First-principles data

compound, symmetry, system, functional, remark, theoretical E_gap [eV]
(10-10)-oriented Hf6Si2P surface, "P-62m, no. 189", d_slab = 18.6 Å, GGA-PBEsol, -, 0.0
CoTeMoO6, "P21212, no. 18", -, HISS, not the ground state, 4.2
(010)-oriented La4Bi2AsN2 surface, "C2/m, no. 12", d_slab = 8.3 Å, GGA-PBEsol, -, 0.0
In2Al3P3Sb2, R3m, "(11-20) surface, 6.2 Å film", GGA-PBEsol, -, 0.2
(100)-oriented Pb4CdS5 surface, "I4/m, no. 87", d_slab = 9.2 Å, HSE, -, 1.7
Ta4Pd, Fmmm, "(010) surface, 9.0 Å film", GGA-PBEsol, -, 0.0
(110)-oriented D03 Ta3W surface, "Fm-3m, no. 225", d_slab = 9.2 Å, HSE, -, 0.0
(100)-oriented CdZn4Se4Te surface, "Imm2, no. 44", d_slab = 8.2 Å, HSEsol, -, 2.4
V2W5, "C2/m, no. 12", -, HISS, -, 0.0
Zn4STe3, "I-42m, no. 121", -, HSE12s, "doubtful: differences from other cells or methods may come from unequal k-meshes, smearings or other settings", 2.3
(11-20)-oriented KTlAu2Te2 surface, "P-3m1, no. 164", d_slab = 7.0 Å, MS0, -, 1.1
(100)-oriented Ta3Al2 surface, "P4/mbm, no. 127", d_slab = 13.8 Å, MGGAC, -, 0.0
Ag2PdF4, -, "(010) surface slab, about 9 Å thick, orientation given in the ordered crystal's axes, with chlorine in place of the outermost fluorine", BLYP, -, 1.1
HgPtCl6, C2/m, "sheet, 1 layer", HISS, -, 3.1
Au3Ag4, -, "(001) film, about 12 Å thick, with Pd for the outermost Ag", HSE, -, 0.0
BaSrSn2O4, "Pmm2, no. 25", -, r2SCAN0, -, 2.9